Simulation summary

[DFT-PBEsol] interfacial Ni at coincident Mo(110)/3C-SiC(111) (Si-terminated), one solute atom per 0.84 nm², with SiC strained 2.3% and 0.2% to fit a 6:5 surface-cell match at 19.5° rotation (remark: the same calculation in r2SCAN missed its lab check; an idealized interface, with no sites tried inside the SiC): solute-induced change in the work of separation per solute atom in the Rice-Wang model, solute on the Mo side after fracture (negative = embrittling) = -0.45 eV
[DFT (r2SCAN)] interfacial Zr in the Rh(111)/Si₃N₄(0001) coincidence interface (beta polymorph of Si₃N₄), one solute atom per 1.56 nm², with Si₃N₄ strained 2% and 2% to fit a 25:3 surface-cell match at 30° rotation (remark: this method missed its lab check; an idealized interface, with no sites tried inside the Si3N4; the host has moments that may be an artifact; the fracture surfaces are metastable; includes a transfer of charge that parted faces wouldn't have): Rice-Wang strengthening energy per solute atom (positive = strengthening, negative = embrittling), solute remaining on the Si₃N₄ surface = 1.22 eV, change in Griffith work of interfacial separation due to the solute, per unit area, solute on the Si₃N₄ free surface after cleavage = 0.13 J m-2
[DFT (r2SCAN)] substitutional Mn_Si at the coincidence-site interface of C54-structure TiSi₂(001) with TiN(111) terminated by Ti, 1.38 nm² per solute atom, 7:19 coincidence of surface unit cells, 4.2° in-plane rotation, strain in TiN of -3.1% and -3.6%, a-axis shortest and c-axis longest (remark: this method missed its lab check; an idealized interface, with no sites tried inside the TiN; may depend strongly on the coverage; the host has moments that may be an artifact; the interface was relaxed in a higher electronic state; the conductor would break within itself first): Rice-Wang strengthening energy per solute atom (positive = strengthening, negative = embrittling), solute remaining on the TiSi₂ surface = -0.47 eV, change in Griffith work of interfacial separation due to the solute, per unit area, solute on the TiSi₂ free surface after cleavage = -0.05 J m-2
[RPBE] interfacial As at coincident Cu(111)/Ru(0001), A = 0.72 nm² per solute, coincidence lattice of 13:12 surface meshes, azimuthal rotation 16.1°, Ru strained by -2.7% and -2.7% (remark: the same calculation in r2SCAN missed its lab check; an idealized interface, with no sites tried inside the Ru; the conductor would break within itself first): solute-induced change in the work of separation per solute atom in the Rice-Wang model, solute on the Ru side after fracture (negative = embrittling) = -1.56 eV
[r2SCAN+rVV10] P at the CSL interface of Cu(111) with two graphene layers, one solute in every 0.66 nm², 12:13 surface cells coincident, 16.1° twist, graphene lattice strained by -1.5% and -1.5% (remark: the same calculation in r2SCAN missed its lab check; an idealized interface, with no sites tried inside the graphene): Rice-Wang strengthening energy per solute atom (negative if embrittling) with the solute on the graphene fracture surface = 4.42 eV, ΔW_sep (per unit area, solute on graphene fracture surface) = 1.08 J m-2
[RPBE] interfacial Si in the Mo(110)/Si₃N₄(0001) coincidence interface (beta polymorph of Si₃N₄), one solute atom per 1.05 nm², with Si₃N₄ strained 3.6% and 1.5% to fit a 15:2 surface-cell match at 19.5° rotation (remark: the same calculation in r2SCAN missed its lab check; an idealized interface, with no sites tried inside the Si3N4; the fracture surfaces are metastable; the parted face has a broken bond, near which the guest sits; includes a transfer of charge that parted faces wouldn't have): Rice-Wang strengthening energy per solute atom (positive = strengthening, negative = embrittling), solute remaining on the Si₃N₄ surface = -0.35 eV
[RPBE] Mn substituting for Mo at the coincidence interface of tetragonal MoSi2(110) with Si-terminated 3C-SiC(111), one solute atom per 0.71 nm², matched at 4:9 surface cells, rotated by 0.1°, SiC strained by -2% and -2.3% (remark: the same calculation in r2SCAN missed its lab check; an idealized interface, with no sites tried inside the SiC): Rice-Wang strengthening energy per solute atom (positive = strengthening, negative = embrittling), solute remaining on the MoSi₂ surface = 0.21 eV
[DFT-PBEsol] Co substitution for Ni at the (101) TB in MnP-type NiSi, 1 solute atom per 1.01 nm² (remark: not checked against measurements; the fracture surfaces are metastable): Rice-Wang ΔW_sep per solute, most favorable free-surface site on either side of the fracture (< 0 embrittling) = -0.04 eV
[r2SCAN+rVV10] Ni at the CSL interface of Rh(111) with two graphene layers, one solute in every 0.81 nm², 13:16 surface cells coincident, 13.9° twist, graphene lattice strained by -1.6% and -1.6% (remark: the same calculation in r2SCAN missed its lab check; an idealized interface, with no sites tried inside the graphene; the host has moments that may be an artifact): Rice-Wang strengthening energy per solute atom (negative if embrittling) with the solute on the graphene fracture surface = 3.77 eV, ΔW_sep (per unit area, solute on graphene fracture surface) = 0.75 J m-2
[DFT (r2SCAN)] Mn substituting for Al at the coincidence interface of NiAl(110) with Si-terminated 3C-SiC(111), one solute atom per 1.16 nm², with SiC strained 1.4% and -0.6% to fit a 10:14 surface-cell match at 10.9° rotation (remark: this method missed its lab check; an idealized interface, with no sites tried inside the SiC; may not be fully relaxed; includes a transfer of charge that parted faces wouldn't have): Rice-Wang strengthening energy per solute atom (positive = strengthening, negative = embrittling), solute remaining on the SiC surface = 1.94 eV, change in Griffith work of interfacial separation due to the solute, per unit area, solute on the SiC free surface after cleavage = 0.27 J m-2
[RPBE] Ta_Cu substitutional defect at the Σ5 (310)[001] symmetric tilt GB in CuAl₂ (θ), 1 solute atom per 0.91 nm² (remark: not checked against measurements; a lower, rearranged form isn't counted; may depend strongly on the coverage): Rice-Wang ΔW_sep per solute, most favorable free-surface site on either side of the fracture (< 0 embrittling) = -0.01 eV
[RPBE] C in an interstitial site of the Σ3 (111)[11̄0] symmetrical tilt boundary in CsCl-structured NiAl, 1 solute atom per 0.57 nm² (remark: not checked against measurements; the fracture surfaces are metastable): Rice-Wang ΔW_sep per solute, most favorable free-surface site on either side of the fracture (< 0 embrittling) = -0.41 eV
[DFT (r2SCAN)] W-for-Al substitution at the coincidence-site-lattice interface of θ-CuAl₂(001) (Al-terminated) and α-quartz SiO₂(0001) (O-terminated), one solute atom per 1.08 nm², with SiO₂ strained 3.5% and -0.4% to fit a 3:5 surface-cell match at 15° rotation (remark: this method missed its lab check; an idealized interface, with no sites tried inside the SiO2; the partner has distorted; the conductor would break within itself first; the fracture surfaces are metastable; the bare oxygen-rich face may have a lower form): Rice-Wang strengthening energy per solute atom (positive = strengthening, negative = embrittling), solute remaining on the CuAl₂ surface = 0.10 eV, change in Griffith work of interfacial separation due to the solute, per unit area, solute on the CuAl₂ free surface after cleavage = 0.01 J m-2
[RPBE] interfacial Mo at coincident Ru(0001)/TaN(0001) (WC type, N-terminated), one solute atom per 1.01 nm², with TaN strained 2.2% and 2.2% to fit a 16:13 surface-cell match at 13.9° rotation (remark: the same calculation in r2SCAN missed its lab check; an idealized interface, with no sites tried inside the TaN; the fracture surfaces are metastable): Rice-Wang strengthening energy per solute atom (positive = strengthening, negative = embrittling), solute remaining on the TaN surface = 0.32 eV
[DFT (r2SCAN)] Re at the coincidence interface of Cu(111) with N-terminated WC-type TaN(0001), one solute atom per 0.66 nm², matched at 4:3 surface cells, rotated by 30°, TaN strained by -0.6% and -0.6% (remark: this method missed its lab check; an idealized interface, with no sites tried inside the TaN; the fracture surfaces are metastable): Rice-Wang strengthening energy per solute atom (positive = strengthening, negative = embrittling), solute remaining on the TaN surface = -0.47 eV, change in Griffith work of interfacial separation due to the solute, per unit area, solute on the TaN free surface after cleavage = -0.11 J m-2
[RPBE] Pt-doped Cu Σ5 (310)[001] symmetric tilt grain boundary (fcc), 1 solute atom per 0.81 nm² (remark: only its sign in r2SCAN was checked against measurements): free-surface minus interface segregation energy per solute atom (Rice-Wang, negative = embrittling), with the solute at its as-cleaved surface site = 0.37 eV
[RPBE] Al at the Σ7 (321)[-111] symmetric tilt grain boundary in fcc Ir, one solute atom per 0.83 nm² (remark: only its sign in r2SCAN was checked against measurements): Rice-Wang ΔW_sep per solute, most favorable free-surface site on either side of the fracture (< 0 embrittling) = -0.71 eV
[DFT-PBEsol] Ta(Cu) Σ3 (111)/[11̄0] symmetric tilt grain boundary, bcc Ta host with Cu at the boundary, 1 solute atom per 0.76 nm² (remark: only its sign in r2SCAN was checked against measurements): free-surface minus interface segregation energy per solute atom (Rice-Wang, negative = embrittling), with the solute at its as-cleaved surface site = 0.38 eV
[DFT (r2SCAN)] Si→C substitution at the coincident-site-lattice interface of C54 TiSi₂(001) and TaN(0001) (WC type, Ta-terminated), 1.38 nm² per solute atom, 7:19 coincidence of surface unit cells, 4.2° in-plane rotation, strain in TaN of -1.2% and -1.8%, a-axis shortest and c-axis longest (remark: this method missed its lab check; an idealized interface, with no sites tried inside the TaN; the host has moments that may be an artifact; a lower, rearranged form on a fracture surface isn't counted; may depend strongly on the coverage; the conductor would break within itself first): Rice-Wang strengthening energy per solute atom (positive = strengthening, negative = embrittling), solute remaining on the TiSi₂ surface = -0.31 eV, change in Griffith work of interfacial separation due to the solute, per unit area, solute on the TiSi₂ free surface after cleavage = -0.04 J m-2
[RPBE] interfacial Al in the Rh(111)/SiO₂(0001) coincidence interface (crystalline SiO₂, α-quartz structure, O-terminated), one solute atom per 0.81 nm², with SiO₂ strained -1.5% and -1.5% to fit a 13:4 surface-cell match at 13.9° rotation (remark: the same calculation in r2SCAN missed its lab check; an idealized interface, with no sites tried inside the SiO2; may depend strongly on the coverage; the fracture surfaces are metastable; the bare oxygen-rich face may have a lower form): solute-induced change in the work of separation per solute atom in the Rice-Wang model, solute on the Rh side after fracture (negative = embrittling) = 2.32 eV
[DFT (r2SCAN)] Ti replacing W at the (103)[010] STGB in C11b WSi₂, 1 solute atom per 1.00 nm² (remark: not checked against measurements): Rice-Wang ΔW_sep per solute, most favorable free-surface site on either side of the fracture (< 0 embrittling) = -0.71 eV, solute-induced change in work of separation, with the solute at its most stable site on either fracture surface = -0.11 J m-2, energy to transfer the solute from a substitutional site in bulk WSi₂ to its most stable site on either fracture surface = -1.09 eV
[RPBE] Cu substituting for W at the coincidence interface of tetragonal WSi2(110) with N-terminated TiN(111), one solute atom per 0.71 nm², matched at 4:9 surface cells, rotated by 0.2°, TiN strained by 1.2% and 0.4% (remark: the same calculation in r2SCAN missed its lab check; an idealized interface, with no sites tried inside the TiN; the fracture surfaces are metastable): Rice-Wang strengthening energy per solute atom (positive = strengthening, negative = embrittling), solute remaining on the WSi₂ surface = -1.63 eV
[DFT-PBEsol] Mn on the Si site at the tetragonal MoSi₂(110)‖β-Si₃N₄(0001) coincidence interface, one solute atom per 0.53 nm², with Si₃N₄ strained 3.1% and 2.8% to fit a 3:1 surface-cell match at 29.9° rotation (remark: the same calculation in r2SCAN missed its lab check; an idealized interface, with no sites tried inside the Si3N4; the fracture surfaces are metastable): Rice-Wang strengthening energy per solute atom (positive = strengthening, negative = embrittling), solute remaining on the MoSi₂ surface = -0.03 eV
[DFT (r2SCAN)] interfacial Cu at coincident Mo(110)/Ti(0001), A = 1.05 nm² per solute, coincidence lattice of 15:14 surface meshes, azimuthal rotation 0.4°, Ti strained by 1.4% and -0.6% (remark: this method missed its lab check; an idealized interface, with no sites tried inside the Ti; the partner has distorted; may depend strongly on the coverage; the host has moments that may be an artifact): solute-induced change in the work of separation per solute atom in the Rice-Wang model, solute on the Mo side after fracture (negative = embrittling) = 0.61 eV, ΔW_sep per unit area, solute staying with the Mo slab on separation = 0.09 J m-2
[DFT (r2SCAN)] Cl substituting for N at the (11-21) twin boundary in WC-type TaN, one solute atom per 0.66 nm² (remark: not checked against measurements; the host has moments that may be an artifact): free-surface minus interface segregation energy per solute atom (Rice-Wang, negative = embrittling), with the solute at its as-cleaved surface site = -4.19 eV, segregation-induced change in ideal work of fracture per unit area, solute staying at its as-cleaved site = -1.02 J m-2, segregation energy at the free surface without solute redistribution after cleavage, zero at a substitutional site in bulk TaN (negative = segregates) = -5.70 eV
[RPBE] Sb solute at the Σ5(310)[001] STGB in bcc Mo, 1 solute atom per 0.78 nm² (remark: only its sign in r2SCAN was checked against measurements): free-surface minus interface segregation energy per solute atom (Rice-Wang, negative = embrittling), with the solute at its as-cleaved surface site = -2.40 eV
[DFT-PBEsol] As substituting for Si at the tetragonal MoSi₂(110)/N-terminated TiN(111) coincidence interface, one solute atom per 0.71 nm², with TiN strained 0.9% and 0.6% to fit a 4:9 surface-cell match at 0.1° rotation (remark: the same calculation in r2SCAN missed its lab check; an idealized interface, with no sites tried inside the TiN; the fracture surfaces are metastable): Rice-Wang strengthening energy per solute atom (positive = strengthening, negative = embrittling), solute remaining on the MoSi₂ surface = -1.12 eV
[RPBE] interstitial O at the coincidence interface of IrAl(110) with Ta-terminated WC-type TaN(0001), one solute atom per 1.14 nm², matched at 9:16 surface cells, rotated by 5.9°, TaN strained by -0.4% and -4.2% (remark: the same calculation in r2SCAN missed its lab check; an idealized interface, with no sites tried inside the TaN; the conductor would break within itself first): Rice-Wang strengthening energy per solute atom (positive = strengthening, negative = embrittling), solute remaining on the IrAl surface = -0.25 eV
[DFT (r2SCAN)] O interstitial at the coincidence-site interface between θ-CuAl₂(001) (Al-terminated) and WC-type TaN(0001) (N-terminated), one solute atom per 1.08 nm², with TaN strained 0.1% and -3.7% to fit a 3:15 surface-cell match at 15° rotation (remark: this method missed its lab check; an idealized interface, with no sites tried inside the TaN; the fracture surfaces are metastable; the host has moments that may be an artifact; the conductor would break within itself first): Rice-Wang strengthening energy per solute atom (positive = strengthening, negative = embrittling), solute remaining on the TaN surface = 1.58 eV, change in Griffith work of interfacial separation due to the solute, per unit area, solute on the TaN free surface after cleavage = 0.23 J m-2
[DFT-PBEsol] Zn at the coincidence interface of Ru(0001) with O-terminated α-quartz SiO2(0001), one solute atom per 0.82 nm², matched at 13:4 surface cells, rotated by 13.9°, SiO2 strained by -0.9% and -0.9% (remark: the same calculation in r2SCAN missed its lab check; an idealized interface, with no sites tried inside the SiO2; may depend strongly on the coverage; the fracture surfaces are metastable; the bare oxygen-rich face may have a lower form): solute-induced change in the work of separation per solute atom in the Rice-Wang model, solute on the Ru side after fracture (negative = embrittling) = -0.57 eV
[DFT-PBEsol] Cr at the (21-31) twin boundary in hcp Ru, one solute atom per 0.93 nm² (remark: only its sign in r2SCAN was checked against measurements): Rice-Wang ΔW_sep per solute, most favorable free-surface site on either side of the fracture (< 0 embrittling) = 0.27 eV
[DFT (r2SCAN)] Ag-for-Ti substitution at the (113) twin interface in TiSi₂ with the C54 structure, one impurity atom per 0.72 nm², a being the shortest cell edge and c the longest (remark: not checked against measurements; may depend strongly on the coverage; the fracture surfaces are metastable): Rice-Wang ΔW_sep per solute, most favorable free-surface site on either side of the fracture (< 0 embrittling) = -1.31 eV, solute-induced change in work of separation, with the solute at its most stable site on either fracture surface = -0.29 J m-2, energy to transfer the solute from a substitutional site in bulk TiSi₂ to its most stable site on either fracture surface = -2.92 eV